Computed values

According to RPBE on rescaled rev-vdW-DF2 geometries, N diffusion toward the bulk at the Si/Ti-terminated (131) face of TiSi2 in the C54 phase (axes a < b < c, the most weakly bound atom of an adsorbed layer of 9.5 N atoms/nm² (7 per cell), with the others left on the surface, from its most stable site up to 2.15 Å deep to that 2.15 to 4.3 Å deep) (remark: not checked against measurements; the layer reconstructs the surface, and other reconstructions may be lower) has an overall activation energy (no ZPE) of 1.98 eV. At the LDA on PBEsol geometries level, randomly placed Pt atoms on Rh sites in cubic metallic rhodium (#225) (5.8 defects per 100 lattice sites) shows a density of states at the Fermi level of 1.2 states/(eV atom). According to r²SCAN-D4/SMD//B3LYP-D4, aqueous Ge–N bond cleavage by HF and H3O⁺ in the GeF3-NHGe(OH)3 cluster model of an oxidized germanium nitride surface (with 3 extra waters treated explicitly, 1 mol L⁻¹ preassembled etchant, via an associative path other than the lowest path identified) (remark: this method missed its lab check; rough, as a constrained structure stands in for a saddle) has a Δ‡G at 25 °C (greatest increase from the reactants or any preceding local minimum) of 47.2 kJ/mol. At the rev-vdW-DF2 level, Ir(acac)3(ads) on Ir(111) at a precoverage of 15.5 Zn nm⁻² (1.61 nm² cell, acac: acetylacetonate) (remark: this method missed its lab check on clean surfaces) shows an adsorption energy E_ads (negative = bound) of -0.50 eV. According to HSE06-D3(BJ)//r²SCAN+rVV10, the reaction O-WCl4* + N2H4 → O-WCl3(NHNH2)* + HCl (co-reactant's ligand exchange; following O-H* + WCl5 → O-WCl4* + HCl; the grafted W is bonded to one O and one OH of the surface) on hydroxylated (101) surface of α-cristobalite SiO2, 4.9 OH nm⁻², all single silanols (slab model with a 1.63 nm² lateral cell) (remark: not checked against measurements; other bonds change too) has an E(separated products) − E(separated reactants) of -0.06 eV, an energy change from separated reactants to products still adsorbed on the surface of -0.70 eV and a desorption energy of the volatile product of 0.65 eV. According to PBE0-D3(BJ)//ωB97X-D3(BJ), the gas-phase proton-transfer reaction Zr(OH)2Cl2 + H2O → Zr(OH)3Cl + HCl (remark: the same calculation in ωB97M-V missed its lab check on transition metals' reaction enthalpies) has a 298 K reaction enthalpy of 34.8 kJ/mol. At the r²SCAN level, a Zn atom (bonded to 4 O; 2.98 Å from the defect) at interstitial H (charge -1; as H on metal; nearest metals Ga at 1.6 Å, Zn at 1.8 Å, Zn at 3.0 Å, Ga at 3.4 Å and Ga at 3.4 Å) in non-crystalline Ga-Zn oxide of metal composition Ga:Zn = 2:1 (remark: not checked against measurements; a learned potential made the glass; usually not the lowest form at this charge; without the cell's charged background, about 0.2 eV higher per unit of positive charge; with the core hole its sign may differ) shows an initial-state Zn 1s core-level binding energy shift relative to the Zn average in the defect-free film of -0.47 eV and a defect-induced initial-state shift in the Zn 1s binding energy of the same atom of -0.26 eV. At the HSE06+D3(BJ)//r²SCAN+rVV10 level, a 6-atom Zn cluster on bare Ge(100), with buckled dimers (p(2×2)) (lowest form found, unreacted with the surface) (remark: the same calculation in r2SCAN+rVV10 missed its lab check) shows a binding energy per atom relative to isolated adatoms (positive = bound) of 0.33 eV, an average binding energy per atom of the supported cluster, free-atom reference (positive = bound) of 1.42 eV and an energy cost of dividing into two surface-bound clusters with 4 and 2 atoms of 0.91 eV. According to HISS, substitutional P on the O site in β-gallia (#12) (O sublattice position coordinated by 3 Ga atoms, mean separation 1.91 Å, total spin magnetization 1 μB (charge state 0), 0 μB (charge state -1)) (remark: one charge is never the lowest (negative U); such values missed their lab check) has a reorganization energy in charge state 0, from the optimized geometry of charge state -1 of 1.22 eV, a mean number of phonons emitted (Huang–Rhys factor) on relaxing in charge state 0 from the charge -1 geometry of 38, a ħω_eff, charge state q = 0, along the 0/-1 configuration coordinate of 27 meV, a reorganization energy in charge state -1, from the optimized geometry of charge state 0 of 1.23 eV, a mean number of phonons emitted (Huang–Rhys factor) on relaxing in charge state -1 from the charge 0 geometry of 36 and a ħω_eff, charge state q = -1, along the 0/-1 configuration coordinate of 29 meV. According to r²SCAN, an H atom (neighbours Zn at 1.61 Å (which has 3 O), Zn at 2.21 Å (4 O), In at 2.34 Å (6 O); nearest O at 2.34 and 2.52 Å) at an O vacancy with one H 4.3 Å away (charge 0; as H on metal; the missing O was bonded to 2 In and 2 Zn; the metals nearest to the vacant site are Zn at 1.9 Å, In at 2.1 Å, Zn at 2.2 Å, Zn at 2.6 Å and Zn at 3.2 Å) in amorphous In-Ga-Zn oxide (In:Ga:Zn = 1:1:2) (remark: a learned potential made the glass; it may ionize in a larger cell; this form is never the stable one in HSE06) has a spin-up minus spin-down s-electron count in the atomic PAW sphere of 0.009 electrons. According to rev-vdW-DF2, C2H2 adsorbed on Al/Cu-terminated η2-CuAl(001) (axes b < c < a) (remark: this method missed its lab check) has an adsorption energy E_ads (negative = bound) of -2.06 eV and a formation energy relative to CH4(g) and H2(g) of 2.45 eV. At the r²SCAN-D4//ωB97X-D3(BJ) level, the reactant complex (RC) for the ligand-exchange reaction NbI5 + SiH(CH3)3 → NbHI4 + SiI(CH3)3 in the gas phase (singlet state) (remark: not checked against measurements) shows an enthalpy at 298 K with respect to the infinitely separated reactants of -40.1 kJ/mol. According to HSE, a Si atom (bonded to 1 H at 1.60 Å and 3 Si at 2.32 to 2.33 Å; bonded to the added H; 8.7 Å into the Si from the other interface) at interstitial H (charge +1; 8.1 Å into the Si from the interface) in a stack of SiO2/Si(001) interface at a compressive biaxial strain of 1.5% (remark: one small model of the interface) has a ground-state IAO charge of Si of 0.22 e. At the r²SCAN+rVV10 level, initially bare Si-Co-Si-trilayer-terminated CoSi2(111) after adsorption of 3.6 I per nm² (periodic surface cell, 1.10 nm² in area) shows a mean Bader charge of added I bonded to 1 Co and 1 Si of -0.30 e, a mean I–Co interatomic distance for added I bonded to 1 Co and 1 Si of 2.635 Å and an avg. I–Si bond length, added I coordinated by 1 Co and 1 Si atoms of 2.655 Å. According to r²SCAN on r²SCAN+rVV10 geometries, the reaction Si-O + CH3OH → Si-OCH3 + H-O of one molecule with one Si-O bond in amorphous silicon oxycarbide with 9% C and no H (modelled as Si42C10O64) (at the bond with the lowest transition state found) (remark: barely checked against measurements; the glass is a bond-switching model; probably about 0.2 eV too low, to judge by coupled cluster on molecules; includes the molecule's move from another atom, where it may react more easily) has an energy barrier relative to the most stable pre-reaction complex at the bond of 0.62 eV. At the rev-vdW-DF2//r²SCAN+rVV10 level, the removal of one surface atom as CF4(g) on initially bare 4H-SiC(11-20), after adsorbing 7.5 F per nm² (1.07 nm² cell) (remark: not checked against measurements; an upper bound) shows an energy of removal at the most favourable site found, using surface ligands where any are needed of 8.26 eV.